DFT results

diffusion of the pair of substitutional P and a vacancy on Al sites along the (211) twin boundary in θ-CuAl2 | DFT-PBEsol (remark: not checked against measurements) | segregation energy from the same defect in bulk CuAl2 (negative if bound): -0.68 eV